First-principles data

PBEsol gives cesium hexachloroantimonate (CsSbCl6) in R-3, rhombohedral a calculated Eg of 1.96 eV.